Calculations on a tungsten dopant on a chromium site (WCr) in B1 CrN (on 1 of 16 sublattice sites) with DFT-PBEsol (remark: not the ground state) yield an energy of substitution of 0.3 eV. With DFT (LDA), we obtain for a vanadium dopant on a molybdenum site in ordered W0.5Mo0.5S2 in P-6m2 (on 1 of 4 sublattice sites) (remark: doubtful: it includes the strain energy of another functional's geometry) an energy of substitution of 0.0 eV. Calculations on a chlorine dopant on a selenium site (ClSe) (site 1 of 3) in InGa3Se3S in P3m1 (on 1 of 12 sublattice sites) with MACE-MPA-0 (machine-learned potential) (remark: doubtful: it includes the strain energy of another functional's geometry) yield an energy of substitution of -0.1 eV. With MACE-MPA-0 (machine-learned potential), we obtain for a cadmium dopant on a lithium site (CdLi) (9-fold site) in hexagonal Li3P in P63/mmc (doped at 1 in 54, biaxially strained by +2% in the (0001) plane) an energy of substitution of 0.7 eV. With DFT-r2SCAN, we obtain for a palladium dopant on a tin site (PdSn) in anatase-type SnO2 (on 1 of 10 sublattice sites) (remark: doubtful: it includes the strain energy of another functional's geometry) an energy of substitution of 5.0 eV. Calculations on a rhenium dopant on a molybdenum site (ReMo) in W2MoSi6 in C222 (on 1 of 4 sublattice sites) with r2SCAN+rVV10 (remark: doubtful: it includes the strain energy of another functional's geometry) yield an energy of substitution of 1.3 eV. Calculations on a phosphorus dopant on a tin site (PSn) (next to 1 Si and 3 Sn) in ordered Sn0.4Si0.6 in C2/m (on 1 of 12 sublattice sites) with PET-MAD-S 1.6 (machine-learned potential) yield an energy of substitution of -0.6 eV. With DFT-PBEsol, we obtain for a germanium dopant on a phosphorus site (GeP) in ordered AlP0.25As0.75 in Pmm2 (doped at 1 in 4, biaxially strained by -2.4% in the (001) plane) an energy of substitution of 2.2 eV. With DFT-PBE, we obtain for substitutional hafnium (HfTi) in fcc Ti (on 1 of 27 sublattice sites) an energy of substitution of 0.2 eV. Calculations on a bismuth dopant on an antimony site (BiSb) in NbGeSb in P4/nmm (on 1 of 8 sublattice sites) with DFT-PBEsol yield an energy of substitution of 0.7 eV. With PET-OMat-S+D3(BJ) (machine-learned potential), we obtain for a lead dopant on a titanium site (PbTi) in TiSnF8 in Cmmm (on 1 of 4 sublattice sites) an energy of substitution of 7.3 eV. With DFT-PBEsol, we obtain for a zinc dopant on an indium site (ZnIn) in ScCu2InO4 in P-3m1 (doped at 1 in 4, biaxially strained by -1% in the (0001) plane) an energy of substitution of 1.0 eV. Calculations on an iodine dopant on a tellurium site (ITe) (next to 1 Cd and 3 Hg) in HgCd2STe2 in P3m1 (on 1 of 8 sublattice sites) with PET-OMat-S+D3(BJ) (machine-learned potential) yield an energy of substitution of -0.4 eV. With DFT (LDA), we obtain for an yttrium dopant on a zirconium site (YZr) in ordered Hf0.5Zr0.5C in R-3m (+1% (0001) biaxial strain ({111} of the parent cubic lattice), 1 out of 8 replaced) (remark: doubtful: it includes the strain energy of another functional's geometry) an energy of substitution of 1.6 eV. Calculations on a bismuth dopant on a selenium site (BiSe) (site 3 of 4) in TaNbW2Se8 in Pmm2 (on 1 of 16 sublattice sites) with DFT (LDA) (remark: doubtful: it includes the strain energy of another functional's geometry) yield an energy of substitution of 1.7 eV. With DFT (LDA), we obtain for Si substituting for Sb in Ge2SbGaTe5 in P3m1 (1 in 4) (remark: doubtful: it includes the strain energy of another functional's geometry) an energy of substitution of 0.4 eV.